the combined attack of HF and H3O⁺ on a Si(OH)3-NHSi(CH3)3 cluster representing SiCN with Si–N bond rupture in aqueous medium (3 extra explicit H2O, [preassociated etchant] = 1 M, associative mechanism) was studied in B3LYP-D4/C-PCM (remark: this method missed its lab check; ωB97M-V's Si-N barriers are far below those from measured etch rates), where its Gibbs energy rise at 25 °C (between the two points that set ωB97M-V's barrier) equals 27.5 kJ/mol.

Si–O bond cleavage in Si(OH)3-OSi(OH)F2 (a cluster model of SiO2) by HF2⁻ in aqueous solution (associative attack at 1 molar etchant, with 3 more water molecules included explicitly) was studied in B3LYP-D4/C-PCM (remark: this method missed its lab check), where its Gibbs energy rise at 25 °C (between the two points that set ωB97M-V's barrier) equals 53.2 kJ/mol.